First-principles data

- two-atom system of uncharged He and Pd in free space, state: lowest found, energy reference: free atoms: scalar-relativistic Hartree-Fock (remark: not checked against measurements) interaction potential at an internuclear distance of 0.3 Å 813.5 eV, interaction potential at an internuclear distance of 0.35 Å 563.8 eV, interaction potential at an internuclear distance of 0.4 Å 396.1 eV, interaction potential at an internuclear distance of 0.45 Å 282.6 eV, interaction potential at an internuclear distance of 0.5 Å 205.0 eV, interaction potential at an internuclear distance of 0.6 Å 113.3 eV
- gas-phase reaction SnH3(NEtMe) → SnH2(NEtMe) + H: PBE0-D3(BJ) bond dissociation energy at 298 K (as an enthalpy) 280.8 kJ mol⁻¹, ΔS$_{rxn}$ at 298 K and 1 bar 114 J/(mol K)